## orthorhombic TiFeSi (Pnma, No. 62)
r2SCAN results
ΔHf: -0.65 eV atom⁻¹